According to r²SCAN, Ca4Ag3Ge (space group R-3m) (at 4.5 GPa) has a volume change of -8.229 %.
At the r²SCAN level, Nb$_{2}$Mo$_{2}$CN$_{3}$ (space group P3m1, no. 156) (at 1.5 GPa) shows a volume change of -0.459 %.